compound & case & functional & remark & quadrupole coupling C_Q of ¹⁷O [MHz] \\
\hline
amorphous In-Ga-O with In:Ga = 1:2 & O atom (bonded to 2 In and 2 Ga; to 2 In and 1 Ga without the defect; 3.20 Å from the defect) at an O vacancy (charge 0; the missing O was bonded to 2 In and 1 Ga; nearest metals Ga at 1.6 Å, In at 1.7 Å, In at 2.7 Å, In at 2.9 Å and Ga at 3.4 Å) & LAK on r2SCAN geometries & such values missed their lab check; a learned potential made the glass & 2.51 \\